{"formula": "SrPdH4", "sg": "Immm, orthorhombic", "case": "+4.5% shear, axes [001] and [100]", "xc": "r2SCAN", "remark": "without LO-TO splitting", "highest Γ-point phonon frequency [cm^-1]": 1963}